Simulation summary

We ran GGA-PBEsol on the band of the symmetric N-H stretch of NH2 bonded to Hf (one mode per cell) at the reacting site after the step O-HfCl3* + NH3 → O-HfCl2(NH2)* + HCl (earlier: HfCl4 binds at O-H and loses Cl as HCl) on (101) surface of α-cristobalite SiO2 with 4.9 Q³ silanols/nm² (A_cell = 1.6 nm²) (remark: the product may have lower forms) and found that its mean length of the stretching bonds is 1.025 Å.
We ran rev-vdW-DF2 on the band of the antisymmetric N-H stretch of NH2 bonded to Si (one mode per cell) at the reacting site after the step NH3(g) → NH2* + H* (at two bonded surface atoms (bare Si and bare Si)) on otherwise H-saturated Si(110) surface (A_cell = 1.3 nm²) (remark: the product may have lower forms) and found that its mean length of the stretching bonds is 1.021 Å.